Calculated properties

Formula  Symmetry  Functional  Atomic volume [Å³ per atom]
Be2Na2AsSb  P-6m2  DFT-LDA  19.4
AlB5N6  Amm2  PBE+D3(BJ)  9.6